Formula	Symmetry	Functional	Remark	Energy of mixing from PaO2 and PaS2 in the Fm-3m structure [meV/atom]
PaSO	No. 216	r2SCAN	doubtful: the cell and its end members may not have kept one structure	522.2